We ran r²SCAN + harmonic transition-state theory on an As dangling bond (backed by one Al, one Ga and one In) near the interface of Al2O3 on As-terminated In0.5Ga0.5As(001) (1.1 Å into the In0.5Ga0.5As from interface 1, the upper As-terminated (001) face of In0.5Ga0.5As against Al2O3, total charge 0, reaction: As-H → bare As + H in a nearby bond) (remark: one path at one site in one model; the bonds that change differ from those named; only H's modes are counted; no tunnelling; not checked against measurements) and found that its kinetic isotope effect on the forward rate, hydrogen over deuterium (at 125 °C) is 2.7, its kinetic isotope effect on the forward rate, hydrogen over deuterium (at 400 °C) is 1.9, its kinetic isotope effect on the reverse rate, hydrogen over deuterium (at 125 °C) is 2.6 and its kinetic isotope effect on the reverse rate, hydrogen over deuterium (at 400 °C) is 1.9.

When the reaction In-O + HF → In-F + H-O of one molecule with one In-O bond in non-crystalline In2O3 (one representative scissile bond (2.3 Å), attacked In centre bound to 7 O, leaving-group O bound to 4 In at 99°, 107° and 121° to the scissile bond) is calculated with PBE0-D3(BJ) on r²SCAN+rVV10 geometries (remark: a learned potential made the glass; the molecule falls apart with no barrier), the theoretical gap of the cell at Γ (in the product) is 3.01 eV.

When an isolated pair of neutral Ti and La atoms (lowest electronic state found, spin-unrestricted) is calculated with scalar-relativistic MP2 (remark: less sure, as one determinant describes the pair poorly; unlike r2SCAN's), the net number of unpaired spins (2.2 Å apart) is 1.

We ran DFT-PBEsol on the band of the symmetric C-H stretch of CH3 bonded to Si (3 modes per cell) at the reacting site after the step O-H* + SiMe3(NMe2) → O-SiMe3* + HNMe2 on (0001) face of 4H-SiC with each surface silicon capped by a single OH group (in-plane cell area of 1.0 nm²) (remark: not checked against measurements; an idealized termination; the product may have lower forms) and found that its infrared intensity (per cell, field normal to the surface) is 9.2 km/mol.